First-principles data

GaAl3N2P2 (P3m1), (11-20) surface, 3.5 Å film / HSE06 / calculated band gap 3.6 eV
YO2 (C2/m), (010) surface, 3.7 Å film / vdW-DF2 / electron affinity 2.6 eV
MgBe₃Cd₂Se₆ (No. 1) / SevenNet-l3i5 (machine-learned potential) / transverse speed of sound in a polycrystal 2.194 km/s / elastic Debye temperature 258.6 K
La₂IrPd (No. 225), (110) surface, thickness t = 7.6 Å / PBEsol / work function 3.0 eV